Calculated properties

PBE0-D3(BJ)/SMD//B3LYP-D4 gives the aqueous cleavage of the Sn-O bond of Sn(OH)3-OIn(OH)2(H2O) (a cluster model of an oxide of In, Ga, Zn or Sn, such as IGZO or ITO) by H2O2 (keeping its O-O bond) (3 further explicit waters, etchant at 1 mol/L, a path on which the metal first binds the new group) (remark: this method missed its lab check; the change with temperature is unreliable; the metal has fewer neighbors than in many solids, so may react far more easily than its film; the metal may hold too few waters; ωB97M-V's barriers on metals are below measured ones; forms with a further bridge, which can be much lower, were left out) a lg(k/s⁻¹) per bond from Eyring theory at 80 °C and c(etchant) = 1 mol/L of 6.8.

HSE06 predicts that Bi substituting for Hf ($\mathrm{Bi_{Hf}}$) in monoclinic hafnium oxide (net spin 1 μB at charge 0 and 0 μB at charge -1) (remark: one charge is never the lowest (negative U); such barriers missed their lab check, and real ones can be far lower) has a height of the crossing point above the initial-state minimum in the configuration coordinate diagram, electron capture at q = 0 of 1.90 eV and a Marcus barrier height for electron trapping at the defect with charge 0 of 2.20 eV.

CCSD(T)//ωB97X-D3(BJ) gives the gas-phase ligand exchange MoO2F2 + SiH2Cl2 → MoO2ClF + SiH2ClF (remark: not checked against measurements; its basis overbinds saddles with such heavy atoms, so the barrier is probably too low) an enthalpy of the singlet transition state relative to the separated reactants at 298 K of 38.2 kJ mol⁻¹.

LAK ΔSCF on r2SCAN geometries predicts that an O atom (of a hydroxyl; neighbours Zn at 1.95 Å (which has 4 O), In at 2.19 Å (6 O); H at 0.963 Å; 0.96 Å from the defect) at interstitial H (charge -1; as a hydroxyl; nearest metals Zn at 2.5 Å, Ga at 2.7 Å, In at 2.9 Å, Ga at 3.3 Å and Ga at 3.6 Å) in low-density non-crystalline InGaZnO$_{4}$ (mass density 5.24 g/cm³) (remark: a learned potential made the glass; metals trap two of the electrons, and in HSE06 such forms are almost never as stable as charge +1; includes a lasting rearrangement of the glass; without the cell's charged background, about 0.2 eV higher per unit of positive charge) has an oxygen 1s core-level binding energy minus its mean value in the film without defects of 1.02 eV.